Relaxed structures from a DFT study of an O vacancy near the interface of SiO2 on Si(111)

They can include metastable forms and reference structures, such as a clean host or a free molecule. Learned potentials proposed many of the starting structures, and made any amorphous part.

A periodic cell (H12O169Si364, charge +1, net moment 1 μB), relaxed in HSE06:
545
Lattice="11.5491 13.3358 0 -11.5491 13.3358 0 -0.2515 0.7446 30.4363" pbc="T T T"
Si -1.987 3.642 0.572
Si -3.943 13.577 0.629
Si -1.997 16.967 0.561
Si -0.098 0.291 0.701
Si 0.027 6.912 0.747
Si 3.761 6.947 0.74
Si -5.942 10.346 0.696
Si -1.955 10.277 0.685
Si 1.853 10.291 0.743
Si 5.604 10.351 0.723
Si -0.096 13.633 0.708
Si 7.597 13.554 0.703
Si 0.031 20.252 0.747
Si 3.768 20.276 0.747
Si -1.957 23.606 0.696
Si 1.855 23.623 0.737
Si 1.963 3.468 0.751
Si -3.927 6.86 0.845
Si -7.763 13.744 0.783
Si 3.778 13.745 0.812
Si 1.954 16.807 0.781
Si -5.872 16.944 0.836
Si 5.68 16.945 0.848
Si -3.938 20.199 0.829
Si -3.953 9.177 1.346
Si -0.079 2.515 1.45
Si 7.592 9.176 1.356
Si -9.689 12.533 1.443
Si -3.894 15.82 1.407
Si 7.661 15.82 1.413
Si 1.901 5.734 1.487
Si -1.936 5.818 1.5
Si -0.054 9.149 1.503
Si -7.791 9.163 1.528
Si 3.753 9.164 1.536
Si -5.866 12.541 1.495
Si -2.011 12.497 1.459
Si 1.855 12.533 1.46
Si 5.666 12.537 1.547
Si 9.547 12.487 1.484
Si -0.088 15.854 1.463
Si 1.902 19.075 1.498
Si -1.941 19.153 1.473
Si -0.051 22.486 1.509
Si -5.885 19.164 1.582
Si 5.672 19.164 1.595
Si -7.725 15.848 1.763
Si 3.825 15.854 1.78
Si -0.075 2.498 3.826
Si -0.074 9.148 3.85
Si -3.933 9.165 3.75
Si 7.616 9.163 3.758
Si -9.698 12.506 3.816
Si -2.008 12.493 3.82
Si 1.845 12.506 3.828
Si 9.549 12.488 3.838
Si -3.903 15.816 3.793
Si -0.082 15.837 3.835
Si 7.65 15.818 3.8
Si -1.968 19.146 3.833
Si -1.965 5.81 3.852
Si 1.872 5.782 3.851
Si -7.774 9.158 3.872
Si 3.77 9.156 3.878
Si -5.857 12.507 3.851
Si 5.684 12.504 3.89
Si 1.874 19.121 3.859
Si -5.864 19.165 3.913
Si 5.688 19.165 3.924
Si -0.071 22.484 3.855
Si -7.759 15.829 4.05
Si 3.792 15.832 4.065
Si -3.907 4.705 4.612
Si -0.058 4.701 4.65
Si -2.016 8.049 4.599
Si 1.848 8.02 4.619
Si -5.834 8.067 4.637
Si 5.712 8.065 4.635
Si -7.783 11.391 4.631
Si -3.929 11.371 4.596
Si -0.08 11.383 4.606
Si 3.755 11.386 4.649
Si 7.622 11.368 4.607
Si -1.996 14.711 4.618
Si 9.559 14.711 4.619
Si -3.908 18.041 4.598
Si -0.061 18.042 4.649
Si -2.014 21.382 4.596
Si 1.853 21.359 4.622
Si -0.069 24.717 4.612
Si 3.779 4.727 4.726
Si -9.722 14.704 4.665
Si -5.805 14.708 4.673
Si 1.824 14.707 4.671
Si 5.747 14.712 4.687
Si 3.78 18.066 4.737
Si -3.913 4.709 6.97
Si -0.068 4.704 6.998
Si -2.011 8.043 6.969
Si 1.847 8.028 6.969
Si -5.839 8.057 6.992
Si 5.708 8.054 6.989
Si -7.781 11.381 6.992
Si -3.925 11.365 6.96
Si -0.086 11.377 6.964
Si 3.761 11.379 7.003
Si 7.628 11.362 6.968
Si -9.719 14.697 7.019
Si -5.827 14.698 7.016
Si -2.003 14.707 6.977
Si 1.827 14.7 7.023
Si 5.726 14.702 7.027
Si 9.551 14.707 6.979
Si -3.913 18.043 6.957
Si -0.068 18.042 6.998
Si -2.008 21.376 6.967
Si 1.852 21.366 6.974
Si -0.078 24.711 6.969
Si 3.775 4.715 7.051
Si 3.778 18.054 7.061
Si 1.828 10.252 7.749
Si -0.094 0.248 7.79
Si -1.999 3.595 7.759
Si 1.845 3.589 7.791
Si -3.926 6.93 7.775
Si -0.079 6.934 7.757
Si 3.778 6.945 7.774
Si -5.849 10.276 7.773
Si -2.002 10.264 7.762
Si 5.699 10.273 7.771
Si -7.774 13.6 7.788
Si -3.912 13.577 7.771
Si -0.098 13.584 7.788
Si 3.775 13.603 7.788
Si 7.642 13.576 7.775
Si -5.827 16.931 7.759
Si -2 16.932 7.753
Si 1.846 16.928 7.794
Si 5.724 16.934 7.773
Si -3.926 20.262 7.766
Si -0.075 20.271 7.76
Si 3.782 20.283 7.783
Si -1.996 23.596 7.762
Si 1.838 23.589 7.75
Si -2.004 3.597 10.107
Si 1.842 3.587 10.136
Si -3.931 6.931 10.139
Si -0.071 6.931 10.115
Si 3.773 6.929 10.116
Si 1.818 10.241 10.1
Si -5.851 10.269 10.131
Si -2.004 10.265 10.127
Si 5.697 10.267 10.126
Si -3.927 13.573 10.119
Si -0.107 13.579 10.142
Si 3.769 13.599 10.15
Si 7.628 13.573 10.123
Si 11.447 13.577 10.145
Si -5.825 16.926 10.101
Si -2.003 16.935 10.101
Si 1.848 16.926 10.14
Si 5.728 16.928 10.114
Si -3.931 20.259 10.128
Si -0.066 20.267 10.118
Si 3.778 20.266 10.126
Si -1.996 23.597 10.127
Si 1.827 23.577 10.104
Si -7.78 13.595 10.154
Si -0.097 2.476 10.892
Si -1.991 5.825 10.887
Si 1.855 5.812 10.905
Si -0.099 9.138 10.938
Si -7.787 9.155 10.879
Si -3.922 9.161 10.917
Si 3.757 9.154 10.866
Si -9.719 12.453 10.89
Si -5.849 12.483 10.936
Si 1.83 12.457 10.877
Si 5.7 12.482 10.926
Si -7.754 15.845 10.886
Si -3.909 15.796 10.879
Si -0.094 15.815 10.884
Si 3.799 15.845 10.896
Si 7.643 15.794 10.891
Si -5.864 19.136 10.899
Si 1.859 19.15 10.913
Si 5.689 19.139 10.914
Si -1.99 19.161 10.884
Si -3.92 22.489 10.898
Si -0.089 22.474 10.941
Si -2.03 12.474 10.957
Si 9.526 12.471 10.958
Si -0.098 2.472 13.234
Si -1.978 5.828 13.233
Si 3.744 9.147 13.201
Si -9.734 12.432 13.237
Si 1.815 12.439 13.218
Si -3.899 15.788 13.225
Si -0.092 15.813 13.224
Si 7.653 15.784 13.239
Si -7.743 15.867 13.23
Si 3.815 15.865 13.244
Si -1.976 19.163 13.231
Si 3.753 22.483 13.217
Si 1.861 5.806 13.263
Si -0.119 9.127 13.312
Si -3.921 9.162 13.277
Si -5.857 12.482 13.302
Si -2.062 12.481 13.327
Si 5.69 12.481 13.287
Si 9.497 12.475 13.329
Si -5.878 19.12 13.255
Si 1.869 19.143 13.273
Si 5.68 19.123 13.271
Si -3.919 22.483 13.252
Si -0.104 22.461 13.317
Si -9.673 14.698 13.834
Si 1.878 14.7 13.832
Si -5.863 8.036 13.943
Si 5.68 8.035 13.915
Si -3.899 18.024 13.912
Si 7.657 18.021 13.929
Si -0.067 4.692 14.016
Si 1.847 8.027 14.029
Si -7.793 11.35 14.027
Si 3.752 11.351 14.005
Si -5.842 14.734 14.024
Si 5.715 14.723 14.039
Si -0.064 18.029 14.016
Si -2.049 8.009 14.136
Si 7.577 11.334 14.136
Si -0.135 11.367 14.053
Si -1.988 14.717 14.106
Si 9.558 14.705 14.128
Si -2.041 21.348 14.124
Si 1.86 21.362 14.05
Si -0.134 24.691 14.081
Si -3.972 11.35 14.183
Si -7.795 18.053 14.17
Si 3.763 18.054 14.181
Si -9.637 14.667 16.114
Si 1.915 14.672 16.113
Si 5.67 8.027 16.227
Si -3.879 17.989 16.223
Si 7.679 17.979 16.24
Si -5.868 8.031 16.257
Si 3.707 11.336 16.347
Si -0.042 4.696 16.361
Si 1.846 8.029 16.378
Si -7.828 11.332 16.372
Si -0.203 11.361 16.408
Si -5.848 14.742 16.37
Si 5.717 14.717 16.39
Si -0.034 18.032 16.362
Si 1.876 21.36 16.404
Si -0.203 24.673 16.446
Si -2.092 7.945 16.536
Si 7.521 11.296 16.534
Si -1.965 14.737 16.496
Si 9.583 14.713 16.527
Si -2.071 21.286 16.522
Si -4.024 11.326 16.602
Si -7.807 18.054 16.615
Si 3.763 18.056 16.624
Si -7.765 13.575 17.025
Si 0.051 13.62 17.048
Si 3.781 13.57 17.023
Si 1.786 3.433 17.147
Si 1.735 10.267 17.066
Si -11.49 13.599 17.055
Si 1.807 16.776 17.142
Si -5.77 16.981 17.143
Si 5.793 16.957 17.148
Si -4.096 20.135 17.1
Si 1.751 23.596 17.102
Si -1.949 3.656 17.23
Si -4.113 6.775 17.15
Si -0.06 6.912 17.165
Si 5.532 10.146 17.221
Si -3.953 13.634 17.173
Si 7.602 13.566 17.18
Si -1.96 17.01 17.215
Si -0.043 20.246 17.157
Si 3.821 7.042 17.255
Si -6.006 10.142 17.273
Si -2.08 10.17 17.312
Si 3.85 20.373 17.305
Si -2.114 23.496 17.328
H -7.818 13.612 18.503
H 3.715 13.586 18.502
O -10.982 13.754 18.627
O 0.52 13.792 18.628
O 1.484 2.978 18.726
O -4.654 6.448 18.698
O 1.612 10.298 18.698
O 1.516 16.322 18.721
O -4.604 19.84 18.676
O 1.644 23.624 18.736
O 7.425 13.573 18.817
O -4.125 13.852 18.8
O -5.43 17.248 18.759
O 6.145 17.187 18.752
O -1.82 3.886 18.867
O 4.098 7.457 18.863
O -6.305 9.832 18.887
O 5.239 9.852 18.852
O -1.892 17.259 18.858
O 4.138 20.763 18.907
O -2.017 10.004 18.965
O -2.18 23.335 18.989
Si 0.166 6.809 19.493
Si -10.359 14.938 19.533
Si 1.183 14.96 19.531
Si 0.165 20.135 19.483
Si -4.971 18.549 19.595
Si 6.559 18.485 19.636
Si 4.479 8.752 19.778
H 1.231 5.85 19.867
Si -7.002 8.707 19.854
H 1.184 19.136 19.876
O -1.31 19.615 20.027
O -1.274 6.234 20.054
O 0.587 8.278 20.104
Si 1.575 9.569 20.124
O 0.61 21.589 20.096
Si 1.623 22.863 20.149
Si -2.027 4.792 20.203
O -3.601 11.69 20.157
Si 8.014 13.18 20.247
Si -3.514 13.295 20.169
O 2.516 14.402 20.249
Si -2.048 18.171 20.19
O 9.546 13.657 20.345
O -1.991 13.779 20.329
O -9 14.451 20.255
O -3.617 4.896 20.443
Si -2.661 10.398 20.393
O 3.115 9.214 20.49
O 7.876 11.573 20.486
O -3.643 18.307 20.485
O 3.149 22.504 20.523
Si -2.713 23.607 20.483
O -6.211 18.86 20.622
O 0.118 1.817 20.714
O 0.123 15.242 20.711
O 5.313 18.668 20.665
O -3.558 9.233 21.046
O -6.008 8.474 21.135
O 5.458 8.495 21.097
O -3.547 22.313 21.084
O 1.091 10.656 21.199
O 1.105 23.921 21.242
O -4.29 13.892 21.421
O 7.252 13.983 21.391
Si 10.634 14.141 21.433
Si -0.91 14.229 21.429
O -1.442 4.102 21.52
O -1.512 10.729 21.459
O 4.748 14.607 21.512
O -6.763 14.664 21.506
O -1.443 17.495 21.502
O -1.5 23.849 21.495
Si -8.352 14.788 21.681
Si 3.16 14.75 21.676
Si -0.125 11.296 22.026
O -0.158 12.907 21.955
Si -4.751 21.738 21.954
Si -0.141 24.522 22.046
O -0.203 26.129 21.951
Si -4.821 9.121 22.053
O 2.757 16.258 22.119
O -8.701 16.305 22.153
Si -6.352 19.058 22.198
Si 5.219 18.76 22.277
Si 5.998 14.081 22.366
Si -5.5 14.223 22.389
O -4.943 20.019 22.49
O 1.365 6.829 22.604
O -5.218 10.576 22.643
O -1.537 15.126 22.636
O 10.047 15.055 22.643
O 1.449 20.176 22.605
O -4.889 6.013 22.668
O 3.927 6.537 22.749
O 2.632 13.743 22.836
O -8.905 13.786 22.832
Si -1.095 16.683 22.835
O 3.988 19.697 22.79
Si -1.087 3.288 22.85
H 0.58 7.238 22.968
O 5.663 12.624 22.957
O 5.185 17.322 23.02
O -6.084 17.744 23.042
H 0.73 20.687 22.977
O 0.476 3.415 23.143
O 0.45 16.755 23.171
O -5.89 12.972 23.293
O -4.404 8.328 23.423
O -5.031 15.405 23.37
Si 2.023 3.382 23.493
Si 2.006 16.699 23.49
Si 2.532 6.36 23.614
O 0.043 10.839 23.551
O 6.359 15.065 23.579
Si 2.591 19.65 23.627
O -4.412 21.942 23.577
O 0.009 24.11 23.582
Si 6.125 11.445 23.947
Si -5.471 11.551 23.897
O 2.5 4.81 24.016
Si -4.496 6.818 23.991
O -1.781 3.935 24.145
Si -5.496 16.713 24.14
O -1.793 17.395 24.098
O 2.447 18.113 24.058
Si -4.478 20.387 24.12
Si 5.955 16.5 24.175
Si -9.279 14.04 24.396
Si 2.271 14.025 24.396
O -3.116 19.659 24.544
O -3.12 6.21 24.611
O -9.215 15.633 24.646
O 2.335 15.613 24.634
O -10.788 13.579 24.665
O 0.765 13.57 24.688
O 7.277 17.21 24.744
O -6.709 11.069 24.803
O 4.856 11.059 24.87
O -4.185 11.734 24.876
O 7.349 11.895 24.922
H -1.679 13.102 24.917
H 9.875 13.077 24.905
O -4.23 17.355 24.875
Si -2.893 4.648 25.048
O 2.377 7.132 25.029
Si 0.742 10.585 24.97
O 2.323 10.888 24.977
O -5.723 19.943 25.026
O 5.833 19.903 25.047
O 2.398 20.44 25.039
Si 0.746 23.896 24.988
O 2.32 24.218 24.951
Si -2.83 18.103 25.067
O 0.607 9.019 25.288
O -8.226 13.258 25.334
O 3.344 13.259 25.328
O -6.586 16.412 25.284
O 0.626 22.333 25.315
O 4.958 16.295 25.421
Si -7.985 11.674 25.581
Si 3.563 11.683 25.612
Si -0.416 26.385 25.645
Si -0.422 13.053 25.658
Si 1.479 7.942 26.108
O 0.02 11.534 26.056
Si 1.5 21.242 26.117
O 0.038 24.873 26.061
Si -3.985 11.982 26.466
Si 7.564 12.045 26.522
O -2.48 4.582 26.61
O -2.367 18.06 26.606
Si 5.777 19.627 26.644
Si -5.789 19.636 26.655
O -3.981 13.552 26.834
O -2.588 11.303 26.92
O 8.959 11.333 26.933
O 7.566 13.598 26.917
Si -6.471 16.65 26.888
O 0.361 7.14 26.976
O -0.54 13.962 26.973
O 11.003 13.967 26.953
Si 5.107 16.655 26.984
O 0.355 20.46 26.981
O -4.492 7.11 27.14
O -5.722 18.086 27.056
O 5.881 18.077 27.075
O -4.469 20.424 27.101
O 2.486 8.606 27.187
O -7.77 11.466 27.172
O 3.77 11.5 27.207
O 2.491 21.905 27.208
O 4.397 6.859 27.251
O -5.17 11.286 27.281
O 6.381 11.314 27.31
O 4.401 20.147 27.27
O -5.637 15.461 27.564
O -7.903 16.698 27.597
O 5.931 15.5 27.733
O -3.092 15.826 27.73
O 3.67 16.743 27.686
O -0.602 3.151 27.801
O -0.896 9.381 27.806
O -0.605 16.486 27.787
O -0.906 22.718 27.793
Si -2.108 3.717 27.929
Si -4.242 14.732 27.905
O -9.957 15.138 27.925
O 1.604 15.159 27.92
Si -2.101 17.074 27.882
Si -0.004 1.667 28.05
Si 3.778 8.126 28.029
O -6.645 9.246 28.02
O 4.9 9.275 28.018
Si -6.522 10.851 28.006
Si 5.025 10.883 28.032
Si 7.299 14.723 28.039
O 8.499 15.763 27.97
Si 3.794 21.42 28.034
O -2.071 7.064 28.071
Si -0.633 7.793 28.086
Si -2.208 10.287 28.115
Si 0.011 15.011 28.052
O -2.071 20.409 28.101
Si -0.625 21.135 28.089
Si -2.213 23.628 28.109
O -3.462 22.6 28.249
Si -3.559 7.652 28.302
O -3.448 9.26 28.302
Si -3.562 20.995 28.293
Si -8.841 16 28.706
Si 2.705 16.011 28.739
O -2.261 4.489 29.349
O -2.304 17.768 29.331
O -4.256 14.18 29.417
O -0.425 1.086 29.493
O 0.003 7.614 29.549
O 3.413 7.708 29.528
O -2.035 11.123 29.478
O -6.481 11.358 29.526
O 7.244 14.072 29.507
O -0.413 14.447 29.5
O 0.016 20.97 29.55
O 3.426 21.021 29.54
O -2.049 24.436 29.488
O 2.005 3.838 29.592
O 5.062 11.371 29.555
O -8.012 14.944 29.622
O 1.971 17.164 29.623
O -4.248 7.217 29.679
H 1.617 10.996 29.687
O 3.513 14.935 29.651
O -4.287 20.576 29.652
H 1.612 24.32 29.682
H -6.281 17.697 29.791
H 5.266 17.706 29.806
